First-principles data

PBE predicts that NaLiAl2Si4O12 (C2, monoclinic) (remark: doubtful: it includes the strain energy of another functional's geometry) has an energy relative to the composition-weighted average of NaAlSi2O6 and LiAlSi2O6 in their C2/c forms of 5.565 meV atom⁻¹.